## amorphous InGaZnO₄ cooled from the melt at 270 K/ps, O atom (neighbours Zn at 1.88 Å (which has 4 O), Zn at 1.92 Å (4 O), Zn at 1.98 Å (4 O), Zn at 2.14 Å (5 O); 3.51 Å from the defect) at an O vacancy (charge 0; the missing O was bonded to 1 In, 1 Ga and 2 Zn; nearest metals Zn at 1.7 Å, Zn at 1.7 Å, Ga at 1.7 Å, In at 2.4 Å and In at 3.4 Å)
HSE06 ΔSCF on r2SCAN geometries results
remark: not checked against measurements; a learned potential made the glass; includes a lasting rearrangement of the glass
core-level O 1s binding-energy shift (relative to its element's mean in the defect-free film): -0.36 eV